Simulation summary

Compound  Symmetry  Functional  Effective mass of electrons [mₑ]
monoclinic Sr2PtTeO6  No. 12  DFT (r2SCAN)  2.40
tetragonal Mn2Ti2O5Br2  No. 139  r2SCAN+U+rVV10  1.00
Mg3CrBr8  C2/m  r2SCAN+U+rVV10  3.90
monoclinic K2Cu3RhF12  No. 5  DFT (r2SCAN)  8.20
monoclinic Sr3TaO6  No. 14  hybrid DFT (HSE06)  0.68
tetragonal Rb2SnBr2Cl4  No. 139  r2SCAN+rVV10  0.44
triclinic C13H20BrNO4  No. 2  r2SCAN+rVV10  7.40
monoclinic Bi4MgO9  No. 13  DFT (r2SCAN)  0.98